DFT results

monoclinic Hf2VS4 (space group #12) / r²SCAN / bulk modulus 87 GPa
rhombohedral YCr(BO3)2 (space group #148) / r2SCAN+U / bulk over shear modulus 2.25 / longitudinal sound speed 8.17 km/s / transverse sound speed 4.31 km/s / mean sound speed 4.82 km/s / Debye temperature 662 K / minimum lattice thermal conductivity 2.0 W/(m K)
tetragonal Cs5AgO2Se (space group #123) / r2SCAN+rVV10 / volume 36.6 Å³/atom
orthorhombic CsSm2AgS4 (space group #63) / r2SCAN+rVV10 / nearest neighbours (Ag–S) 2.49 Å / nearest neighbours (Sm–S) 2.79 Å / nearest neighbours (Cs–S) 3.29 Å